DFT results

We ran B3LYP-D4/C-PCM with no outer waters on [Cu(C4H4O5)(H2O)5] (solvent: water) (octahedral, doublet, ligand bound by 1 carboxyl O, protonated at alcohol O; ligand, in any protonation state: L-malate) and found that its bond length from Cu to the ligand's carboxyl O is 1.962 Å, its shortest bond length from Cu to water is 2.025 Å and its longest bond length from Cu to water is 2.384 Å.
When Cu(C2H3O2)2⁻ (aq) (linear, singlet, ligand bound by 2 carboxyl O; ligand, in any protonation state: acetate) is calculated with B3LYP-D4/C-PCM with no outer waters, the bond length from Cu to the ligand's carboxyl O is 1.879 Å.
We ran B3LYP-D4/C-PCM with no outer waters on [Cu(C3H3O4)(H2O)2] (solvent: water) (distorted T-shaped, singlet, ligand bound by 1 carboxyl O, protonated at carboxyl O; ligand, in any protonation state: malonate) and found that its bond length from Cu to the ligand's carboxyl O is 1.924 Å, its shortest bond length from Cu to water is 1.969 Å and its longest bond length from Cu to water is 2.347 Å.
When aqueous [Cu(C7H5O2)(H2O)5]⁺ (octahedral, doublet, ligand bound by 1 carboxyl O; ligand, in any protonation state: benzoate) is calculated with B3LYP-D4/C-PCM with no outer waters, the bond length from Cu to the ligand's carboxyl O is 1.954 Å, the shortest bond length from Cu to water is 2.026 Å and the longest bond length from Cu to water is 2.367 Å.
We ran B3LYP-D4/C-PCM with no outer waters on [Cu(C2F3O2)(H2O)5]⁺ in aqueous solution (octahedral, doublet, ligand bound by 1 carboxyl O; ligand, in any protonation state: trifluoroacetate) and found that its bond length from Cu to the ligand's carboxyl O is 1.986 Å, its shortest bond length from Cu to water is 2.021 Å and its longest bond length from Cu to water is 2.350 Å.